clean Si(100) p(2×2) with buckled dimers, reaction Zr(NEtMe)4 → Zr(NEtMe)3* + NEtMe* (dissociative adsorption), calculated in a cell of 1.18 square nanometers | RPBE//r2SCAN+rVV10 (remark: r2SCAN+rVV10 missed its lab check on barriers; a higher saddle may lie on the way; crowded by its periodic images; the saddle covers only a later part of the step; the saddle covers only part of the step) | E_a,rev: 0.22 eV
α-cristobalite SiO2(101) with 4.9 single silanols per nm², reaction O-H* + ZrCp(NMe2)3 → O-Zr(C5H5)(NMe2)2* + HNMe2 (first ligand exchange), 1.63 nm² cell | r2SCAN+rVV10 (remark: this method missed its lab check on barriers; a barrierless path may exist; a higher saddle may lie on the way; the saddle covers only a later part of the step; the saddle covers only part of the step) | E_b,rev referenced to the adsorbed products: 0.35 eV
amorphous Si3N4 with 4.3 NH2 and 4.3 NH per nm², etch step (*N)3Si(NH2) + HF(g) + HF(g) → (*N)3SiF + HF(g) + NH3(g) (HF replacing NH2, with a second HF as the proton's relay), at a site where one Si atom starts bonded to N at 1.73, N at 1.73, N at 1.79, N at 1.79 Å, 1.16 nm² cell | r2SCAN+rVV10 (remark: this method missed its lab check on barriers; a higher saddle may lie on the way; its edge-sharing tetrahedra may be unusually reactive; one patch of a glass that a learned potential made; one site of one small amorphous model; the saddle covers only a later part of the step; the saddle covers only part of the step; the surface is metastable, as it has a lower form) | reverse barrier height referenced to the adsorbed products: 0.92 eV